Calculated properties

orthorhombic ordered SnS$_{0.5}$Se$_{0.5}$ (Pmc2$_{1}$, No. 26) by r²SCAN+rVV10 => volume 26.0 A^3/atom
RuPtNiAl (F-43m) by DFT (r2SCAN) (remark: without LO-TO splitting) => ω$_{max}$(Γ) 267 cm⁻¹
BaPtO3 (P6322) by r²SCAN+D3(BJ) => ΔE$_{f}$ -1.69 eV per atom
Ir3Zn4 (R-3m) by DFT (r2SCAN) => volume 14.8 A^3/atom